Computed values

Crystal, Symmetry, Case, Theory, Remark, Result
rhombohedral GaIn3P2Sb2, R3m, +3.6% biaxial strain in the (0001) plane, SevenNet-0 (machine-learned potential), -, volume 31 Å³ per atom
trigonal CuCo2Nb3, P-3m1, "+2% uniaxial strain along [11-20], other dimensions held", r2SCAN+rVV10, -, "density of states within about 0.2 eV of the Fermi level 0.830 states/eV per atom; energy relative to the unstrained cell 5.253 meV/atom; uniaxial stress, positive in tension 5.784 GPa"
tetragonal Au2AgSb2Sn, P-4m2, -, GGA-PBEsol, -, "resistivity times mean free path, ρλ (along c) 14.28 10⁻¹⁶ Ω m²"
Ta4C2SiGe, P-6m2, -, TM, -, energy of formation -0.6 eV per atom
MnCoGa, I4mm, -, OFR2, -, net moment 1.6 μB per atom
trigonal BaSi2, -, +3.6% shear strain between [0001] and [1-100], r²SCAN, -, lowest optical phonon at the zone centre (negative if imaginary) 123.0 cm⁻¹; electron-phonon coupling constant λ 0.353; electrons' mean free path at 300 K 8.979 nm
Sm2Rh6BC, Fm-3m, -, PBEsol+SOC, -, computed band gap 0.0 eV
orthorhombic Al3GaN3P, Amm2, -, HSE, -, lowest optical phonon at the zone centre (negative if imaginary) 115.1 cm⁻¹
cubic PdYLiGe, F-43m, -, PET-OMat-S (machine-learned potential), -, shear modulus (Hill average) 36.16 GPa; Young's modulus (Hill average) 95.41 GPa; elastic constant C11 120.0 GPa; elastic constant C12 71.99 GPa; elastic constant C44 47.61 GPa; Poisson's ratio (Hill average) 0.319
tetragonal ScCs3F6, I4/m, -, EV93, -, mean electron mass 0.50 electron masses
tetragonal NiFe2Mn, P4/mmm, at 2.5 GPa, AM05, doubtful: it relaxed to a cell whose proportions differ from the given one's by over 8%, density of states within about 0.2 eV of the Fermi level 1.724 states/eV per atom; mean Fermi velocity 2.243 10⁵ m/s; spin polarisation near the Fermi level 29.84 %; largest spin moment on one atom 1.103 μB
tetragonal Mg4Sb2O, I4/mmm, on the lattice of Mg4Bi2O, r2SCANh, -, computed smallest direct gap 1.632 eV
trigonal GaAsSiTe, P3m1, -, HLE16, -, mean electron mass 0.16 electron masses
orthorhombic BiAuRbCs, Ama2, on the lattice of CsKAuBi, GGA-PBEsol, -, lowest optical phonon at the zone centre (negative if imaginary) 25.00 cm⁻¹
cubic Al4NbSc, F-43m, -, GGA-PBEsol, -, energy of formation -0.4 eV per atom
tetragonal PdK2Cl4, P4/mmm, -, GGA-PBEsol, doubtful, hole mass (harmonic mean over directions) 2.564 m_e